## the gas-phase dissociative electron attachment e⁻ + CuCl(N2) → Cu(N2) + Cl⁻
B2GP-PLYP-D3(BJ)//ωB97X-D3(BJ) results
remark: not checked against measurements; a ligand is only loosely held, with no true bond
thermochemical onset at 0 K: 1.29 eV

## the gas-phase ion-pair formation e⁻ + WCp(CO)(NO) → WCp(NO)⁻ + CO⁺ + e⁻
B2GP-PLYP-D3(BJ)//ωB97X-D3(BJ) results
remark: not checked against measurements; a ground state's spin is unsure; spin-contaminated
thermochemical onset at 0 K: 15.79 eV